DFT results

- pristine TiN(100), reaction [C4H9S]* + Mo(cht)(CO)3 → [C4H9S]Mo(cht)(CO)2* + CO (Mo(cht)(CO)3 = tricarbonyl(cycloheptatriene)molybdenum) at a full inhibitor layer of butanethiol (bound by BuSH → C4H9S* + ½ H2; 5.6 per nm²), 1.78 nm² surface unit cell, gas-phase pressure of 10 Pa: transition-state theory on r²SCAN+rVV10 (remark: not checked against measurements; from a constrained structure, not a true saddle; its electronic state is in doubt; the final products' energy is unknown; the reference layer relaxed to a lower form; with estimated vibrations) log10 of the net turnover frequency in s⁻¹ at 150 °C, neglecting competing reactions -60.0, log10 of the net turnover frequency in s⁻¹ at 250 °C, neglecting competing reactions -49.2, log10 of the net turnover frequency in s⁻¹ at 350 °C, neglecting competing reactions -41.8